DFT results

## Ag₂PdCr₂O₆ (#12)
r²SCAN+U results
mean Cr spin magnetic moment including the spin polarization it induces: 3 μB